First-principles data

Ca3Ag5 (P-62m) | r²SCAN | average volume per atom 24 Å3/atom
Sr2Zn4In3Sn (P-4m2) | r²SCAN | average volume per atom 24 Å3/atom